We ran r2SCAN on L21 Fe$_2$NbAl (300 K) and found that its frequency below which heat is carried (50%) is 154 cm-1 and its frequency below which heat is carried (90%) is 277 cm-1.